formula, symmetry, system, functional, result
Ti4CoAlN2, "P-6m2, #187", +3% uniaxial strain along [0001], r2SCAN, lattice constant a 2.933 Å; lattice constant c 13.45 Å; density 5.061 g/cm³; mean distance to the nearest neighbour 2.247 Å; shortest distance from Ti to its first shell of neighbours 2.081 Å; longest distance from Ti to its first shell of neighbours 2.096 Å
ScInO3, R3c, -, LAK, hole mass (harmonic mean over directions) 1.998 m_e
PbSi4C3Ge2, "R3m, #160", -, r2SCAN+rVV10, formation energy 0.12 eV/atom
α-quartz SiO2, -, +1.2% biaxial strain in the (0001) plane, r2SCAN, "energy relative to the unstrained cell 0.585 meV/atom; mean in-plane stress, positive in tension 1.012 GPa"
Sc3InAlN5, "R3m, #160", -, r2SCAN, hole mass (harmonic mean over directions) 0.535 m_e
VSnS4, "P3m1, #156", -, HSE06, calculated band gap 0.44 eV
HfSnO4, "Cmmm, #65", -1.2% uniaxial strain along [100], PBEsol, calculated band gap 2.37 eV
TiZrS2Se2, "P3m1, #156", -, PBE+D3(BJ), lowest optical phonon at the zone centre (negative if imaginary) 33.90 cm⁻¹